We ran rev-vdW-DF2 on the band of the symmetric C-H stretch of CH2 bonded to C and O (one mode per cell) at the reacting site after the step O-H* + SiMe3(OEt) → O-SiMe2(OEt)* + CH4 on α-cristobalite SiO2(101) with 4.9 single silanols per nm² (1.6 nm² cell) (remark: such values missed their lab check in r2SCAN+rVV10; the product may have lower forms) and found that its harmonic wavenumber is 2915 cm-1.